Compound; System; Theory; Remark; Result
bare cobalt(0001); "reaction [C4H7O]* + Ru(EtCp)2 → EtCp* + [C4H7O]Ru(EtCp)* (Ru(EtCp)2 = bis(ethylcyclopentadienyl)ruthenium) at a full inhibitor layer of butanal (bound by butanal → C4H7O* + ½ H2; 6.1 per nm²), less one molecule per cell,, 1.47 nm² cell"; r²SCAN+rVV10; "not checked against measurements; a structure isn't fully relaxed; from a constrained structure, not a true saddle; the reference layer relaxed to a lower form"; "transition-state level, with the zero of energy at the separated reactants 5.74 eV; ΔE‡ (from the adsorbed state) 6.17 eV"
amorphous Si₃N₄ surface with 4.3 NH₂ nm⁻² and 4.3 NH nm⁻²; "reaction [CHO2]* + Ru(EtCp)2 → EtCp* + [CHO2]Ru(EtCp) (Ru(EtCp)2 = bis(ethylcyclopentadienyl)ruthenium) at a full inhibitor layer of HCOOH (bound by HCOOH + NH2* → CHO2* + NH3; 4.3 per nm²), 1.16 nm² cell"; rev-vdW-DF2//r²SCAN+rVV10; "not checked against measurements; a higher saddle may lie on the way; from a constrained structure, not a true saddle; its edge-sharing tetrahedra may be unusually reactive; one patch of a glass that a learned potential made; the slab has a lower form"; "transition-state level, with the zero of energy at the separated reactants 3.18 eV; ΔE‡ (from the adsorbed state) 4.16 eV"
bare ruthenium(0001); "reaction AlMe2(OiPr) → AlMe(OiPr)* + Me* (AlMe2(OiPr) = isopropoxodimethylaluminium) at a full inhibitor layer of acetic acid (bound by AcOH → C2H3O2* + ½ H2; 7.6 per nm²), less one molecule per cell,, 1.57 nm² cell"; rev-vdW-DF2//r²SCAN+rVV10; "not checked against measurements; from a constrained structure, not a true saddle"; "transition-state level, with the zero of energy at the separated reactants 0.12 eV; ΔE‡ (from the adsorbed state) 0.85 eV"
native cobalt oxide, modelled as wurtzite CoO(0001) with 5.7 bridging OH/nm²; "reaction [C6H5N]H* + Ru(EtCp)2 → [C6H5N]Ru(EtCp)* + EtCpH (Ru(EtCp)2 = bis(ethylcyclopentadienyl)ruthenium) at a full inhibitor layer of aniline (bound by aniline + OH* → C6H6N* + H2O; 3.6 per nm²), 1.40 nm² cell"; HSE06-D3(BJ)//r²SCAN+rVV10; "not checked against measurements; from a constrained structure, not a true saddle"; "transition-state level, with the zero of energy at the separated reactants 5.36 eV; ΔE‡ (from the adsorbed state) 6.22 eV"
a-SiO₂ with a surface OH coverage of 4.1 per nm²; "reaction [C2H3O2]* + RuCp2 → C5H5* + [C2H3O2]Ru(C5H5) (RuCp2 = bis(cyclopentadienyl)ruthenium) at a full inhibitor layer of acetic acid (bound by AcOH + OH* → C2H3O2* + H2O; 3.4 per nm²), less one molecule per cell,, 1.45 nm² cell"; optB88-vdW//r²SCAN+rVV10; "not checked against measurements; from a constrained structure, not a true saddle; one patch of a glass that a learned potential made; the slab has a lower form"; "transition-state level, with the zero of energy at the separated reactants 1.94 eV; ΔE‡ (from the adsorbed state) 2.77 eV"
a-HfO₂ with a surface OH coverage of 6.7 per nm²; "reaction MoO2Cl2 → MoO2Cl* + Cl* at a full inhibitor layer of aniline (bound by aniline + OH* → C6H6N* + H2O; 4.2 per nm²), 1.19 nm² cell"; optB88-vdW//r²SCAN+rVV10; "not checked against measurements; an unconfirmed saddle; one patch of a glass that a learned potential made"; "transition-state level, with the zero of energy at the separated reactants 0.82 eV; ΔE‡ (from the adsorbed state) 1.40 eV; ΔETS = ETS(with inhibitor) − ETS(without inhibitor), best site on each surface 2.34 eV"
bare tungsten(110); "reaction [C6H17NSi2]H* + Hf(NMe2)4 → [C6H17NSi2]Hf(NMe2)3* + HNMe2 (Hf(NMe2)4 = tetrakis(dimethylamido)hafnium) at a full inhibitor layer of hexamethyldisilazane (bound by SiMe3(NHSiMe3) → Si2C6H18N* + ½ H2; 2.0 per nm²), 1.48 nm² cell"; r²SCAN+rVV10; not checked against measurements; "transition-state level, with the zero of energy at the separated reactants 0.13 eV; ΔE‡ (from the adsorbed state) 0.79 eV; E(adsorbed products) − E(separated reactants) -0.75 eV; net reaction energy with reactants and products at infinite separation -0.51 eV"
a-Al₂O₃ with a surface OH coverage of 7.2 per nm²; reaction O-H* + Ru(cymene)(chd) → O-Ru(chd)(cymene·H)* (Ru(cymene)(chd) = (1,3-cyclohexadiene)(p-cymene)ruthenium), 1.11 nm² cell; optB88-vdW//r²SCAN+rVV10; "r2SCAN+rVV10 missed its lab check on barriers; a lower path may exist; an approximate top, which may be no true saddle; crowded by its periodic images; one patch of a glass that a learned potential made; the slab has a lower form"; transition-state level, with the zero of energy at the separated reactants 0.42 eV
bare platinum(111); "reaction MoO2Cl2 → MoO2Cl* + Cl* at a full inhibitor layer of butanethiol (bound by BuSH → C4H9S* + ½ H2; 5.4 per nm²), 1.67 nm² cell"; rev-vdW-DF2//r²SCAN+rVV10; "not checked against measurements; from a constrained structure, not a true saddle; the top may be a constrained point on the way into the layer"; "transition-state level, with the zero of energy at the separated reactants 1.26 eV; ΔETS = ETS(with inhibitor) − ETS(without inhibitor), best site on each surface 2.35 eV"
bare copper(111); "reaction RuO4 → RuO3* + O* at a full inhibitor layer of CF3COOH (bound by CF3COOH → C2O2F3* + ½ H2; 6.1 per nm²), less one molecule per cell,, 1.48 nm² cell"; r²SCAN+rVV10; "not checked against measurements; the inhibitors move aside, over an unknown barrier"; "transition-state level, with the zero of energy at the separated reactants -2.52 eV; ΔE‡ (from the adsorbed state) 1.00 eV; ΔETS = ETS(with inhibitor) − ETS(without inhibitor), best site on each surface 0.29 eV; E(adsorbed products) − E(separated reactants) -2.88 eV"
a-GeS₂; reaction Ge-S + HF → Ge-F + H-S of one molecule with one Ge-S bond, lowest found in a search over such bonds; rev-vdW-DF2 on r²SCAN+rVV10 geometries; "barely checked against measurements; a learned potential made the glass; probably about 0.2 eV too low, to judge by coupled cluster on molecules; the molecule may have easier ways to react; includes a lasting rearrangement of the glass; a higher saddle may lie on the way"; transition-state energy relative to the gas-phase molecule and pristine glass 0.00 eV
low-k organosilicate glass (SiCOH) with a 1:1 CH3:Si ratio (Si₂₂C₂₂O₃₃H₆₆ supercell); reaction Si-O + HCl → Si-Cl + H-O of one molecule with one Si-O bond, at one 1.61 Å bond picked as typical, with the attacked Si bonded to 3 O and 1 C, and the leaving O to 2 Si at an angle of 149° to the bond; rev-vdW-DF2 on r²SCAN+rVV10 geometries; "barely checked against measurements; the glass is a bond-switching model; probably about 0.2 eV too low, to judge by coupled cluster on molecules"; "transition-state energy relative to the gas-phase molecule and pristine glass 1.22 eV; Ea (from the molecule's lowest state next to the bond) 1.72 eV"